Calculated properties

P21/c Hf0.5Zr0.5O2 with 6.25% of the cations replaced by Ba and 12.5% by Ta (relaxed lattice parameters and positions (zero stress), one Hf13Zr13Ta4Ba2O64 SQS, no configurational averaging) was studied in DFT (r2SCAN) (remark: not checked against measurements; the monoclinic phase is strongly distorted), where its mean optical permittivity equals 4.71.

an isolated neutral Li–Ta atom pair (pair energy minus the sum of the isolated-atom energies, lowest state found) was studied in scalar-relativistic r2SCAN (remark: not checked against measurements), where its interaction energy (0.4 Å apart) equals 688.0 eV, its interaction energy (0.45 Å apart) equals 493.6 eV, its interaction energy (0.5 Å apart) equals 360.6 eV and its interaction energy (0.6 Å apart) equals 203.1 eV.

the gas-phase reaction AsH2(tBu) + NH3 → AsH2(NH2) + isobutane was studied in ωB97M-V//PBE0-D3(BJ) (remark: not checked against measurements; the barrier from the reactants' complex may be much higher), where its activation enthalpy at 298 K (one step, from separated reactants) equals 268.3 kJ/mol, its Gibbs energy of activation at 298 K and 1 bar (one step, from separated reactants) equals 311 kJ/mol, its Gibbs energy of activation at 500 K and 1 bar (one step, from separated reactants) equals 341 kJ/mol and its Gibbs energy of activation at 700 K and 1 bar (one step, from separated reactants) equals 371 kJ/mol.

An In atom (bonded to 5 O at 2.13 to 2.17 Å) in a-In2O3 (defect-free, melt-quenched sample 4) was studied in r2SCAN with semicore states (remark: such values missed their lab check, which had only other elements; a learned potential made the glass), where its quadrupole coupling C_Q of ¹¹⁵In equals 282 MHz.